With r2SCAN, we obtain for Ca4GeN4 in P21/c a net moment of 0.00 μB per atom.
Calculations on Hg4K in I4/mmm with PBE yield a net moment of 0.00 μB per atom.
Calculations on In2Pb3Se3Cl2 in R3m with r2SCAN+rVV10 yield a net moment of 0.00 μB per atom.
Calculations on Cd5Se4I2 in P-4m2 with optB86b-vdW yield a net moment of 0.00 μB per atom.
Calculations on δ′-Ti2N in I4_1/amd with PBEsol yield a net moment of 0.00 μB per atom.
With r2SCAN+rVV10, we obtain for CaCl2 in Pa-3 a net moment of 0.00 μB per atom.
Calculations on Cu4CaP2 in R-3m with HSE06 yield a net moment of 0.00 μB per atom.
Calculations on MgKAs in F-43m with r2SCAN yield a net moment of 0.00 μB per atom.
Calculations on Cs2TlScI6 in Fm-3m with r2SCAN yield a net moment of 0.00 μB per atom.
With r2SCAN, we obtain for GaTcZr in Imma a net moment of 0.00 μB per atom.
With r2SCAN+rVV10, we obtain for CuS in P-3m1 a net moment of 0.00 μB per atom.
Calculations on AuGeTe2 in R-3m with r2SCAN yield a net moment of 0.00 μB per atom.
Calculations on PdHgCl6 in P-31c with r2SCAN+rVV10 yield a net moment of 0.00 μB per atom.
Calculations on AgRhC2O6 in P6_3/m with r2SCAN+D4 yield a net moment of 0.00 μB per atom.
Calculations on kawazulite (Bi2Te2Se) with rev-vdW-DF2 yield a net moment of 0.00 μB per atom.
With PBE, we obtain for Bi2PbO4 in Cmc2_1 a net moment of 0.00 μB per atom.